formula, space group, theory, result
Al2PdPtTi2, P-6m2, r²SCAN, states at Fermi level with spin-orbit coupling 0.47 per eV per atom
HfTiPdAu, P4mm, r²SCAN, states at Fermi level with spin-orbit coupling 0.50 per eV per atom
Cl12Cs3Sn4, Im-3m, r2SCAN+rVV10, states at Fermi level with spin-orbit coupling 0.12 per eV per atom
Hf2Ni2Zr, P4/mbm, r²SCAN, states at Fermi level with spin-orbit coupling 0.86 per eV per atom; cohesive energy with spin-orbit coupling 5.69 eV/atom
BiIn4Sn5, P4/mmm, r²SCAN, states at Fermi level with spin-orbit coupling 0.46 per eV per atom
SnTe8Ti4, R-3m, r2SCAN+rVV10, states at Fermi level with spin-orbit coupling 0.59 per eV per atom
AlNb4Te4, Pbam, r2SCAN+rVV10, states at Fermi level with spin-orbit coupling 0.66 per eV per atom
CaY2Sn9, P4/mmm, r²SCAN, states at Fermi level with spin-orbit coupling 0.57 per eV per atom
AsSSc4Te2, P2/m, r²SCAN, states at Fermi level with spin-orbit coupling 0.47 per eV per atom
CaPdPt2, R-3m, r²SCAN, states at Fermi level with spin-orbit coupling 0.59 per eV per atom
BaSn4, I4/mmm, r²SCAN, states at Fermi level with spin-orbit coupling 0.43 per eV per atom
Cr2V5W2, P-1, r²SCAN, states at Fermi level with spin-orbit coupling 0.90 per eV per atom; cohesive energy with spin-orbit coupling 5.02 eV/atom
PSn3Ti5, P63/mcm, r²SCAN, states at Fermi level with spin-orbit coupling 0.56 per eV per atom
Br7K2Pu2, Cmmm, r2SCAN+rVV10, states at Fermi level with spin-orbit coupling 0.85 per eV per atom
β-Sn5Ti6, -, r²SCAN, states at Fermi level with spin-orbit coupling 0.65 per eV per atom
Eu2Na3Sb3Sr, Amm2, r2SCAN+rVV10, states at Fermi level with spin-orbit coupling 0.08 per eV per atom
Cr4ScTa, F-43m, r²SCAN, states at Fermi level with spin-orbit coupling 0.45 per eV per atom; cohesive energy with spin-orbit coupling 4.07 eV/atom
Ca4Ge3Pt4, C2/c, r²SCAN, states at Fermi level with spin-orbit coupling 0.27 per eV per atom
AlTaTi, Pnma, r²SCAN, states at Fermi level with spin-orbit coupling 0.67 per eV per atom; cohesive energy with spin-orbit coupling 5.54 eV/atom
Pd2Pt5Sc5, C2/m, r²SCAN, states at Fermi level with spin-orbit coupling 0.51 per eV per atom
Mg3Ni2Sn, Fd-3m, r²SCAN, states at Fermi level with spin-orbit coupling 0.49 per eV per atom
Ba2EuO6Re, I4/m, r²SCAN, states at Fermi level with spin-orbit coupling 0.50 per eV per atom
Nb3Te8V, R-3m, r2SCAN+rVV10, states at Fermi level with spin-orbit coupling 0.33 per eV per atom
In2SnSr8, Immm, r²SCAN, states at Fermi level with spin-orbit coupling 0.36 per eV per atom
BiSeTi2, P21/c, r²SCAN, states at Fermi level with spin-orbit coupling 0.26 per eV per atom
Co2HfPd, P4/mmm, r²SCAN, states at Fermi level with spin-orbit coupling 0.50 per eV per atom
BaNi3Au2, P6/mmm, r²SCAN, states at Fermi level with spin-orbit coupling 0.71 per eV per atom
Sn4Y5, Pnma, r²SCAN, states at Fermi level with spin-orbit coupling 0.47 per eV per atom
MoTa3Zn8, P3m1, r²SCAN, states at Fermi level with spin-orbit coupling 0.38 per eV per atom
Ni4Pt3Rh2, C2/m, r²SCAN, states at Fermi level with spin-orbit coupling 1.02 per eV per atom; cohesive energy with spin-orbit coupling 4.94 eV/atom
Cu3La2Sn4Zn, P-4m2, r²SCAN, states at Fermi level with spin-orbit coupling 0.28 per eV per atom
Mg2In2Bi, P4/mbm, r2SCAN+rVV10, states at Fermi level with spin-orbit coupling 0.33 per eV per atom